Calculated properties

At the LAK ΔSCF on r2SCAN geometries level, an In atom (with a share of the trapped electrons; neighbours O at 2.16, 2.16, 2.21, 2.29 and 2.29 Å; nearest metal In at 2.96 Å; 1.89 Å from the defect) at an O vacancy (charge 0; the missing O was bonded to 2 In and 1 Ga; nearest metals In at 1.7 Å, In at 1.9 Å, Ga at 2.3 Å, In at 3.3 Å and In at 3.7 Å) in amorphous phase of In-Ga-Zn-O with 3:1:2 cation stoichiometry (remark: not checked against measurements; a learned potential made the glass; it may ionize in a larger cell) shows a core-level In 3d binding-energy shift (relative to its element's mean in the defect-free film) of -0.81 eV.